According to r2SCAN meta-GGA, intermetallic CaMgPd₆ (P4/mmm, #123) has a palladium 4d occupation number per atom of 9.5 and a centre of gravity of the occupied Pd 4d states with respect to the Fermi energy of -2.40 eV.
At the r2SCAN+rVV10 level, ZnC₄N₂H₄I₂ (P2₁/m, #11) shows a C11 of 21.1 GPa, a C12 of 11.5 GPa, a C13 of 9.8 GPa, a C22 of 19.2 GPa, a C23 of 5.3 GPa and a C33 of 17.5 GPa.
At the r2SCAN+U level, MgFeCr₄O₈ (magnesium iron chromium oxide) (Cm, #8) shows a bulk modulus K of 190 GPa.
At the r2SCAN meta-GGA level, intermetallic Y₃PtIn₅ (P-62m, #189) shows an imaginary part of the interband dielectric function at 3 eV of 18 and an imaginary part of the interband dielectric function at 5 eV of 6.9.
At the r2SCAN meta-GGA level, intermetallic Yb₃Zn₁₁ (Immm, #71) shows a V/N of 17.4 Å3/atom.
At the r2SCAN meta-GGA level, ZrCoAs (zirconium cobalt arsenide) (Pnma, #62) (remark: With all its spins parallel, the crystal lies 2.0 meV per spin above this order in r2SCAN, which is far less than in the model. So its spins don't follow the model, and none of these values can be relied on) shows a θ_CW of -65 K.
According to HSE06 hybrid DFT, YAgS₂ (yttrium silver sulfide) (P3m1, #156) has a calculated minimum direct band gap of 3.28 eV and a calculated band gap with SOC of 3.12 eV.
According to r2SCAN meta-GGA, Y3Ru2Ir (P4/mmm) has a C11 of 211 GPa, a C12 of 86.2 GPa, a C13 of 81.0 GPa, a C33 of 221 GPa, a C44 of 46.7 GPa and a C66 of 47.7 GPa.
At the r2SCAN meta-GGA level, Ta₃AlN (tantalum aluminum nitride) (Cmcm, #63) shows a C11 of 345 GPa, a C12 of 209 GPa, a C13 of 190 GPa, a C22 of 321 GPa, a C23 of 124 GPa and a C33 of 405 GPa.
According to r2SCAN meta-GGA, CsNdNb₂O₇ (cesium neodymium niobium oxide) (Pmc2₁, #26) has a zz component of the Cs electric-field-gradient tensor in its principal axis system of -1.52 ×10²¹ V/m², an EFG asymmetry parameter η at the Cs site of 0.81, an abs(C_Q) for Cs of 0.126 MHz, a highest nuclear quadrupole resonance frequency of cesium of 0.025 MHz, a zz component of the Nb electric-field-gradient tensor in its principal axis system of -4.09 ×10²¹ V/m² and an EFG asymmetry parameter η at the Nb site of 0.45.
According to r2SCAN meta-GGA, Ca2Pt3CuGa4 (P-4m2) has a platinum 5d occupation number per atom of 9.1, a centre of gravity of the occupied Pt 5d states with respect to the Fermi energy of -3.69 eV, a copper 3d occupation number per atom of 9.7, a centre of gravity of the occupied Cu 3d states with respect to the Fermi energy of -3.22 eV, a gallium 4s occupation number per atom of 1.3 and a centre of gravity of the occupied Ga 4s states with respect to the Fermi energy of -6.80 eV.
At the r2SCAN meta-GGA level, Ba₂PdGe₃ (barium palladium germanide) (Fmmm, #69) shows an average Bader volume per Ba atom of 27.9 Å3, an average Bader volume per Pd atom of 26.8 Å3 and an average Bader volume per Ge atom of 26.8 Å3.